Simulation summary

rhombohedral Sc2InGaN4 (R3m), neutral Ga vacancy defect (Vac_Ga), 32-atom simulation cell, with respect to the elemental phases | r2SCAN | formation energy E_f 5.74 eV